Simulation summary

Q: What does r²SCAN+U+rVV10 give for V6O5F19 [P1]?
A: The V–O nearest-neighbor distance is 1.57 Å and the V–F nearest-neighbor distance is 1.73 Å.

Q: What does r2SCAN meta-GGA give for Ag5In2F12 [C2/m]?
A: The Ag–F nearest-neighbor distance is 2.10 Å and the In–F nearest-neighbor distance is 2.10 Å.

Task: estimate the r2SCAN meta-GGA result for LaZr9O20 [P1].
Answer: Zr–O nearest-neighbor distance 2.03 Å and La–O nearest-neighbor distance 2.33 Å

Task: estimate the r2SCAN meta-GGA result for La4ZnIn3 [P4/mmm].
Answer: La–Zn nearest-neighbor distance 3.24 Å and La–In nearest-neighbor distance 3.42 Å

Q: What does r2SCAN meta-GGA give for Sc2Ni3P4 [P-4m2]?
A: The Ni–P nearest-neighbor distance is 2.18 Å, the nearest-neighbour spacing d(P–P) is 2.20 Å and the Sc–P nearest-neighbor distance is 2.82 Å.

Task: estimate the r²SCAN+rVV10 result for OsO3F2 (osmium trioxide difluoride) [P2_1/c].
Answer: Os–O nearest-neighbor distance 1.68 Å and Os–F nearest-neighbor distance 1.89 Å

Q: What does r²SCAN+rVV10 give for MgGaBr3 [Pnma]?
A: The Mg–Br nearest-neighbor distance is 2.61 Å and the Ga–Br nearest-neighbor distance is 2.87 Å.

Task: estimate the r2SCAN meta-GGA result for Zr2GaAl2 [Fdd2].
Answer: Ga–Al nearest-neighbor distance 2.65 Å and Zr–Ga nearest-neighbor distance 2.83 Å

Q: What does r²SCAN+U give for K2CrCl3F [Immm]?
A: The Cr–F nearest-neighbor distance is 1.99 Å, the Cr–Cl nearest-neighbor distance is 2.54 Å and the K–Cl nearest-neighbor distance is 3.13 Å.

Task: estimate the r²SCAN+rVV10 result for Cs2LiScBr6 [R-3m].
Answer: Sc–Br nearest-neighbor distance 2.63 Å, Li–Br nearest-neighbor distance 2.69 Å and Cs–Br nearest-neighbor distance 3.79 Å

Q: What does r2SCAN meta-GGA give for Sc5Ir6Zn [Immm]?
A: The Sc–Ir nearest-neighbor distance is 2.69 Å and the Ir–Zn nearest-neighbor distance is 2.74 Å.

Q: What does r2SCAN meta-GGA give for La2NiAg [P4/mmm]?
A: The La–Ni nearest-neighbor distance is 3.06 Å and the La–Ag nearest-neighbor distance is 3.31 Å.

Q: What does r²SCAN+rVV10 give for Fr3ZnBr5 [I4/mcm]?
A: The Zn–Br nearest-neighbor distance is 2.40 Å and the Fr–Br nearest-neighbor distance is 3.62 Å.

Task: estimate the r2SCAN meta-GGA result for ScHfPt4Ge2 [Amm2].
Answer: Pt–Ge nearest-neighbor distance 2.48 Å, Hf–Ge nearest-neighbor distance 2.84 Å and Sc–Ge nearest-neighbor distance 2.85 Å

Task: estimate the r2SCAN meta-GGA result for CaZrIr2Al [I-4m2].
Answer: nearest-neighbour spacing d(Ir–Ir) 2.55 Å, Ir–Al nearest-neighbor distance 2.63 Å, Zr–Ir nearest-neighbor distance 2.63 Å and Ca–Ir nearest-neighbor distance 3.24 Å

Task: estimate the r²SCAN+rVV10 result for Rb4US5 [I4].
Answer: U–S nearest-neighbor distance 2.51 Å and Rb–S nearest-neighbor distance 3.21 Å

Task: estimate the r2SCAN meta-GGA result for Sr2AgIrO6 [P-1].
Answer: Ir–O nearest-neighbor distance 1.90 Å, Ag–O nearest-neighbor distance 2.13 Å and Sr–O nearest-neighbor distance 2.45 Å

Task: estimate the r²SCAN+U result for Sr4Fe3ReO12 [Im-3m].
Answer: Re–O nearest-neighbor distance 1.86 Å, Fe–O nearest-neighbor distance 1.97 Å and Sr–O nearest-neighbor distance 2.79 Å

Q: What does r2SCAN meta-GGA give for Na2ErSbS4 [P2/m]?
A: The Er–S nearest-neighbor distance is 2.72 Å, the Sb–S nearest-neighbor distance is 2.75 Å and the Na–S nearest-neighbor distance is 2.89 Å.

Task: estimate the r²SCAN+U result for Cu3Co3Te2O12 [I2_13].
Answer: Cu–O nearest-neighbor distance 1.93 Å, Te–O nearest-neighbor distance 1.93 Å and Co–O nearest-neighbor distance 2.05 Å

Task: estimate the r2SCAN meta-GGA result for CoIn5 [I4/mcm].
Answer: Co–In nearest-neighbor distance 2.65 Å

Task: estimate the r2SCAN meta-GGA result for K2Pt(NO2)4Cl2 [P2_1/c].
Answer: N–O nearest-neighbor distance 1.22 Å, Pt–N nearest-neighbor distance 2.08 Å, Pt–Cl nearest-neighbor distance 2.34 Å and K–O nearest-neighbor distance 2.74 Å

Q: What does r2SCAN meta-GGA give for Th3PbC2 [P6_3/mmc]?
A: The Th–C nearest-neighbor distance is 2.54 Å and the Th–Pb nearest-neighbor distance is 3.52 Å.

Task: estimate the r²SCAN+rVV10 result for KAg2Cl3 [Cmcm].
Answer: Ag–Cl nearest-neighbor distance 2.52 Å and K–Cl nearest-neighbor distance 2.97 Å